| Crystal | System | Functional | Remark | d(Rh–O) at the transition state for the bond being cleaved [Å] | Transition-state imaginary-mode wavenumber with immobile slab atoms, sign dropped [cm-1] | Total net Bader charge of the adsorbed species in the TS geometry [e] | Zero-point energy correction to the forward activation energy [eV] |
|---|---|---|---|---|---|---|---|
| reaction Rh(acac)3* → Rh(acac)2* + acac* on Rh(211) predosed with 1.1 acac per nm² | 1.78 nm² cell, acac: acetylacetonate | rev-vdW-DF2 | DFT didn't follow the whole path | 2.03 | 76 | -0.29 | -0.06 |